Calculated properties

Calculations on an O atom (bonded to 1 In and 2 Ga; 3.82 Å from the defect) at interstitial H (charge -1; as H on metal; nearest metals In at 1.7 Å, Zn at 2.8 Å, Ga at 3.6 Å and Ga at 3.8 Å) in amorphous InGaZnO4 with a low mass density of 4.75 g cm⁻³ with HSE06 on r2SCAN geometries (remark: such values missed their lab check; a learned potential made the glass; usually not the lowest form at this charge) yield a ¹⁷O quadrupole coupling C_Q (eQV_zz/h) of 4.14 MHz.
Calculations on the etch step (*O)2SiF2 + PF3(g) → (*O)SiF3 + *OPF2 (PF3 breaking the Si-O back bond) on α-quartz SiO2(0001) with 9.7 geminal silanols per nm² (1.44 nm² cell) with r2SCAN+rVV10 (remark: this method missed its lab check on barriers) yield a barrier height ΔE‡ above the adsorbed pre-reaction complex of 3.00 eV, a transition-state energy minus the sum of the isolated reactant energies of 2.72 eV, an activation energy of the reverse reaction of 1.21 eV and an effective barrier (largest energy rise from an earlier to a later state along the pathway) of 3.00 eV.